Hf₃ZrO in Cm by r2SCAN+rVV10 → ρ 11.60 g cm⁻³, energy relative to the most stable decomposition products 59 meV per atom, atomization energy per atom 6.95 eV per atom, total DOS at the Fermi energy 0.53 per eV per atom
Ti₂GeSi in P2₁/m by DFT (PBEsol) → ρ 5.42 g cm⁻³, energy relative to the most stable decomposition products 14 meV per atom, total DOS at the Fermi energy 0.26 per eV per atom
Zr₈Ge₇WO₃₂ in I-4 by DFT (r2SCAN) → ρ 6.33 g cm⁻³, energy relative to the most stable decomposition products 39 meV per atom, atomization energy per atom 6.36 eV per atom
Sm₂InTe in R-3m by r2SCAN+rVV10 → ρ 7.36 g cm⁻³, energy relative to the most stable decomposition products 88 meV per atom, total DOS at the Fermi energy 0.42 per eV per atom
beta-platinic oxide by DFT (r2SCAN) → ρ 11.73 g cm⁻³, atomization energy per atom 4.41 eV per atom [observed: PtO2 (phase not stated): density 10200 kg/m³ (298 K)]
Ca₇GeRu₁₆O₄₈ in Cm by DFT (PBEsol) → ρ 5.13 g cm⁻³, energy relative to the most stable decomposition products 64 meV per atom
fluorite-type platinum dialuminide by r2SCANh → ρ 8.08 g cm⁻³, energy relative to the most stable decomposition products -10 meV per atom [observed: density 7.963 g/cm³ (X-ray)]
Sc₁₇CrIr₆O₃₆ in P1 by DFT (r2SCAN) → ρ 6.05 g cm⁻³, energy relative to the most stable decomposition products 85 meV per atom, atomization energy per atom 6.58 eV per atom
Y₂Br₃ (yttrium sesquibromide) in C2/m by vdW-DF3-opt2 → ρ 4.78 g cm⁻³, energy relative to the most stable decomposition products -27 meV per atom
Y₅Se₂ in C2/c by DFT (r2SCAN) → ρ 5.10 g cm⁻³, energy relative to the most stable decomposition products 119 meV per atom, atomization energy per atom 4.70 eV per atom, total DOS at the Fermi energy 0.84 per eV per atom
Zr₇MoO₁₆ in P1 by DFT (r2SCAN) → ρ 6.08 g cm⁻³, energy relative to the most stable decomposition products 48 meV per atom, atomization energy per atom 7.28 eV per atom
ZrCuGeAs in P4/nmm by DFT (r2SCAN) → ρ 7.54 g cm⁻³, energy relative to the most stable decomposition products 2 meV per atom, atomization energy per atom 4.75 eV per atom, total DOS at the Fermi energy 0.14 per eV per atom
CsDyW₂O₈ in C2/c by r2SCAN+rVV10 → ρ 8.10 g cm⁻³, energy relative to the most stable decomposition products -20 meV per atom
MgF₂ (magnesium difluoride) in Pbcn by DFT (r2SCAN) → ρ 3.22 g cm⁻³, energy relative to the most stable decomposition products 7 meV per atom, atomization energy per atom 4.98 eV per atom [observed: MgF2 (P42/mnm): density 3.2 g/cm³ (polycrystal, hot-pressed), cohesive energy 4.91 eV per atom (heats of formation)]
ilmenite-type magnesium metagermanate in R-3 by DFT (r2SCAN) → ρ 4.96 g cm⁻³, energy relative to the most stable decomposition products 9 meV per atom, atomization energy per atom 5.16 eV per atom [observed: density 4.97 g/cm³ (ilmenite)]
K2Nb3F9 in P-1 by DFT (r2SCAN) → ρ 3.82 g cm⁻³, energy relative to the most stable decomposition products -8 meV per atom, atomization energy per atom 5.09 eV per atom
BiPd2Te2 in P63/mmc by DFT (r2SCAN) → ρ 9.16 g cm⁻³, energy relative to the most stable decomposition products 31 meV per atom, atomization energy per atom 3.33 eV per atom, total DOS at the Fermi energy 0.50 per eV per atom
Sc₃ZrN₄ in Cmmm by DFT (PBEsol) → ρ 5.19 g cm⁻³, energy relative to the most stable decomposition products -1 meV per atom, total DOS at the Fermi energy 0.15 per eV per atom
YbAgS2 in I41/amd by r2SCAN+rVV10 → ρ 6.95 g cm⁻³, energy relative to the most stable decomposition products -22 meV per atom, atomization energy per atom 4.29 eV per atom
CdIn4Sb4Te in P1 by r2SCAN+rVV10 → ρ 5.66 g cm⁻³, energy relative to the most stable decomposition products 30 meV per atom, atomization energy per atom 2.78 eV per atom
HoP₅ (holmium pentaphosphide) in P2₁/m by DFT (r2SCAN) → ρ 4.39 g cm⁻³
CuCd₂AlTe₄ in Pmn2₁ by r2SCAN+rVV10 → ρ 5.59 g cm⁻³, energy relative to the most stable decomposition products 12 meV per atom, atomization energy per atom 3.00 eV per atom
UCrC₂ in Pnma by DFT (r2SCAN) → ρ 11.12 g cm⁻³, energy relative to the most stable decomposition products 16 meV per atom, atomization energy per atom 6.25 eV per atom, total DOS at the Fermi energy 0.42 per eV per atom
Sc₄SeS₂ in R-3m by r2SCAN+rVV10 → ρ 3.91 g cm⁻³, energy relative to the most stable decomposition products 34 meV per atom, atomization energy per atom 5.43 eV per atom, total DOS at the Fermi energy 0.45 per eV per atom
ZrVAl in Amm2 by DFT (r2SCAN) → ρ 5.31 g cm⁻³, energy relative to the most stable decomposition products 61 meV per atom, atomization energy per atom 4.97 eV per atom, total DOS at the Fermi energy 0.73 per eV per atom
Cs2K5Au3 in Cmc21 by r2SCAN+rVV10 → ρ 4.01 g cm⁻³, energy relative to the most stable decomposition products 51 meV per atom, atomization energy per atom 1.90 eV per atom, total DOS at the Fermi energy 0.60 per eV per atom
Ag₂SiS₃ in P2₁/c by r2SCAN+rVV10 → ρ 4.50 g cm⁻³, energy relative to the most stable decomposition products 7 meV per atom, atomization energy per atom 3.84 eV per atom [observed: density 4.3988 g/cm³ (monoclinic, calculated from X-ray cell)]
HfPd₈ in I4/mmm by DFT (r2SCAN) → ρ 12.40 g cm⁻³, energy relative to the most stable decomposition products -17 meV per atom, atomization energy per atom 4.80 eV per atom, total DOS at the Fermi energy 0.82 per eV per atom
K₄CdAs₂ in R-3m by DFT (r2SCAN) → ρ 2.58 g cm⁻³, energy relative to the most stable decomposition products -49 meV per atom, atomization energy per atom 2.01 eV per atom
Pt₂AuIn₄ in R-3m by DFT (r2SCAN) → ρ 11.42 g cm⁻³, energy relative to the most stable decomposition products 31 meV per atom, atomization energy per atom 3.97 eV per atom, total DOS at the Fermi energy 0.39 per eV per atom
Ta₅Co in Cmmm by DFT (r2SCAN) → ρ 15.73 g cm⁻³, energy relative to the most stable decomposition products 68 meV per atom, atomization energy per atom 7.45 eV per atom, total DOS at the Fermi energy 0.81 per eV per atom
Y₈Al₇SbO₂₄ in P-1 by r2SCAN0 → ρ 5.50 g cm⁻³, energy relative to the most stable decomposition products 125 meV per atom